{"compound": "Pt3As2Se9", "space_group": "P31m", "method": "r2SCAN+D4", "volume [Å³/atom]": 26}